Calculated properties

DD-PBE0 on HSE06 geometries run on cubic C (Fd-3m), substitutional osmium, charge -1, spin 1/2, about C3v symmetry, nucleus: C with 4 C at 1.51 to 1.55 Å, 3.82 Å from the atom with the most spin, mean of 3 alike finished: ¹³C isotropic hyperfine parameter a_iso = 42.9 MHz, ¹³C anisotropic hyperfine parameter b (A∥ = a + 2b) = 2.09 MHz, Voronoi spin population of the atom = 0.023 electrons
DD-PBE0 on HSE06 geometries run on 4H-SiC (P63mc), interstitial iridium, 4H polytype, charge 0, spin 1/2, about C1 symmetry, nucleus: C with 4 Si at 1.82 to 1.90 Å, 2.84 Å from the atom with the most spin finished: ¹³C isotropic hyperfine parameter a_iso = 18.1 MHz, ¹³C anisotropic hyperfine parameter b (A∥ = a + 2b) = 2.98 MHz, Voronoi spin population of the atom = 0.027 electrons